{"compound": "reaction Ru(chd)(CO)3* → Ru(cyclo[CH2CHCHCHCHCH])(CO)3* + H* on Al-terminated RuAl(100)", "system": "chd: 1,3-cyclohexadiene", "method": "r2SCAN+rVV10//rev-vdW-DF2", "remark": "the same calculation in rev-vdW-DF2 missed its lab check; the barrier may be too low, as DFT didn't follow the whole path", "TS energy vs. gas-phase reactant [eV]": -0.46}
{"compound": "Ru", "space_group": "P6_3/mmc, hexagonal", "system": "strained along the (10-10) plane normal, no lateral cell relaxation", "method": "r2SCAN meta-GGA", "remark": "past the first instability in r2SCAN", "effective elastic modulus of the slowest sound wave at tensile strain ε = 15% [GPa]": 41.2}
{"compound": "Si₂₈B₂₄N₅₄C₈H₁₀ model of amorphous SiBCN with 8 at.% hydrogen", "system": "reaction Si-C + H2 → Si-H + H-C of one molecule with one Si-C bond, one representative site, d(Si–C) = 1.96 Å, attacked Si bound to 3 N + 1 C, leaving C to 1 B + 3 Si, ∠Si–C–X = 80°, 108°, 134°", "method": "r2SCAN+rVV10", "remark": "the glass is a bond-switching model; this glass's gap and easiest reactions may be those of defects", "calculated electronic gap of the cell at k = 0 before the gas molecule enters [eV]": 2.67, "calculated Γ-point band gap of the supercell in the pre-reaction complex [eV]": 2.67, "calculated transition-state band gap at Γ [eV]": 2.86, "calculated Γ-point electronic gap of the cell in the reaction's final state [eV]": 2.48}
{"compound": "intermetallic TaPd2", "space_group": "Immm, orthorhombic", "method": "LAK", "remark": "not checked against measurements", "SF, summed over both spins [Å⁻²]": 31.7, "average carrier speed at the Fermi level [×10⁵ m/s]": 6.07, "g(EF), electronic density of states per atom at the Fermi level [states/(eV atom)]": 0.563}